Computed values

amorphous Ta$_{2}$O$_{5}$-SiO$_{2}$-HfO$_{2}$-ZrO$_{2}$ (molar ratio 37.9:40:13.8:8.3) was studied in r²SCAN with HSE06's shift (remark: a learned potential made the glass), where its computed Tauc optical gap equals 4.93 eV and its optical constant n at 633 nm equals 1.902.